r2SCAN on HSE06 geometries run on monoclinic HfO2 (space group P2_1/c, #14), tungsten-lanthanum pair (W_{Hf}–La_{Hf}), charge -2, spin 3/2, about C1 symmetry, nucleus: La with 7 O at 2.24 to 2.48 Å, part of the defect, 3.83 Å from the atom with the most spin (remark: hardly checked against measurements for such a metal; the isotropic part lacks core polarization) finished: ¹³⁹La isotropic hyperfine coupling constant = 4.02 MHz, anisotropic ¹³⁹La hyperfine coupling constant b (A∥ = a + 2b) = -0.42 MHz
DD-PBE0 on HSE06 geometries run on A-La2O3, vacancy-fluorine pair (V_{O}–F_{O}), charge -1, spin 1, on the O site with 6 La at a mean 2.73 Å and the O site with 4 La at a mean 2.39 Å, about Cs symmetry, nucleus: La with 5 O at 2.31 to 2.84 Å and 1 F at 2.95 Å, 3.81 Å from the atom with the most spin, mean of 2 alike (remark: hardly checked against measurements for such a metal; the orbital term is left out, and may be large; the isotropic part lacks core polarization) finished: ¹³⁹La isotropic hyperfine coupling constant = 17.0 MHz, anisotropic ¹³⁹La hyperfine coupling constant b (A∥ = a + 2b) = -7.80 MHz
r2SCAN on HSE06 geometries run on HfZrO4 (space group Pc, #7), yttrium-lanthanum pair (Y_{Zr}–La_{Zr}), polar orthorhombic phase, Hf and Zr in alternate (001) planes, charge -1, spin 1/2, about C1 symmetry, nucleus: La with 8 O at 2.29 to 2.94 Å, part of the defect, 2.29 Å from the atom with the most spin (remark: this charge is never the stable one; the isotropic part lacks core polarization) finished: ¹³⁹La isotropic hyperfine coupling constant = 141 MHz, anisotropic ¹³⁹La hyperfine coupling constant b (A∥ = a + 2b) = 56.1 MHz